When the neutral silicon self-interstitial (Si<sub>i</sub>) in FeB-type HfSi (32-site supercell, μ_Hf at the Hf-rich limit) is calculated with GGA-PBE, the ΔE<sub>f</sub> is 6.0 eV.
We ran GGA-PBEsol on monoclinic In<sub>2</sub>N<sub>7</sub>Sc<sub>5</sub> in C2/m and found that its crystal density is 5.686 g/cc, its average distance from each atom to its closest neighbor is 2.216 Å, its lattice parameter a is 10.53 Å, its unit-cell edge length b is 3.207 Å, its c is 9.604 Å and its conventional-cell β is 95.68 degrees.
When Pt4Ni3PdSi8 in Pm is calculated with GGA-PBEsol, the DOS near E<sub>F</sub> (about ±0.4 eV) is 0.290 states/eV per atom and the ΔE<sub>mix</sub> vs. Pm PtNiSi<sub>2</sub> and Pm PtPdSi<sub>2</sub> is -4.292 meV per atom.
We ran DFT-LDA on a substitutional tantalum atom (Ta<sub>V</sub>) in bcc V (1-in-32 replacement) (remark: doubtful: it includes the strain energy of another functional's geometry) and found that its substitutional energy is 0.3 eV.
We ran PBE+D3(BJ) on an antimony substitutional on selenium (SbSe) in trigonal Se<sub>2</sub>Zr in P-3m1 (biaxial ε<sub>∥</sub> = +0.75% on (0001), doping level 1/18) (remark: doubtful) and found that its net spin magnetic moment per cell is 0.169 μB and its maximum atom-resolved spin moment is 0.030 μB.
When cubic OS<sub>3</sub>Zn<sub>4</sub> in Pm-3m is calculated with AM05, the calculated energy band gap is 0.0 eV.
We ran GGA-PBE on a neutral arsenic-site vacancy (VAs) (site 2 of 2) in aktashite (As<sub>4</sub>Cu<sub>6</sub>Hg<sub>3</sub>S<sub>12</sub>) (25 atoms per supercell) (remark: doubtful) and found that its net spin magnetic moment per cell is 0.080 μB and its maximum atom-resolved spin moment is 0.006 μB.
When a neutral barium-site vacancy (VBa) (site 1 of 3) in hexagonal Ba<sub>4</sub>Nb<sub>2</sub>O<sub>9</sub> in P6<sub>3</sub>/m (30 atoms per supercell) is calculated with GGA-PBEsol (remark: doubtful: the moment doesn't fit the electron count, so bands are partly filled on this k-mesh), the net spin magnetic moment per cell is 1.75 μB and the maximum atom-resolved spin moment is 0.425 μB.
When a tetragonal GaSiTh(100) slab in I-4m2 (slab thickness = 6.2 Å) is calculated with GGA-PBEsol, the WF is 3.8 eV.
We ran GGA-PBE on a neutral rubidium-site vacancy (VRb) in monoclinic FeRbTe<sub>2</sub> in C2/c (32 atoms per supercell) (remark: doubtful) and found that its net spin magnetic moment per cell is 0.012 μB and its maximum atom-resolved spin moment is 2.874 μB.
When a neutral oxygen-site vacancy (VO) (next to 1 Mg and 3 Zn) in rhombohedral ordered Mg<sub>0.5</sub>Zn<sub>0.5</sub>O in R3m (relative to the pure elements, supercell of 28 atoms) is calculated with GGA-PBE (remark: doubtful: it includes the strain energy of another functional's geometry), the ΔE<sub>f</sub> is 4.2 eV.
When a neutral phosphorus-site vacancy (VP) in triclinic Al<sub>4</sub>AsPSb<sub>2</sub> in P1 (relative to the pure elements, supercell of 32 atoms) is calculated with GGA-PBEsol, the ΔE<sub>f</sub> is 3.4 eV.